CsBiS2 (R3m) was studied in HLE16, where its calculated energy gap equals 1.98 eV. In experiments on CsBiS2 (γ), the band gap is 1.1 eV.

Within vdW-DF3-opt1, La2AsTe (R-3m) (+1% biaxial strain in the (11-20) plane) is found to have a DOS near E_F (about ±0.2 eV) of 0.431 states/eV per atom, a Fermi velocity averaged over the Fermi surface of 5.591 10⁵ m/s, a strain energy E_s of 2.221 meV per atom and a half-trace of the in-plane stress tensor (compression negative) of 1.157 GPa.